Computed values

1. Si(100)-(2×1):H with one H per dimer atom, etch step (*Si)2(*SiH)SiH + F2(g) → (*Si)(*SiH)SiHF + *SiF (F2 breaking the Si-Si back bond; biaxially strained by +2%), computational cell spanning 1.23 nm² in the surface plane: r2SCAN+rVV10 ZPE correction to ΔE<sub>rxn</sub> (product relative to separated reactants) 0.08 eV